Compound  Theory  Density of states within about 0.4 eV of the Fermi level [states/eV per atom]
L12 titanium trialuminide  LDA  0.580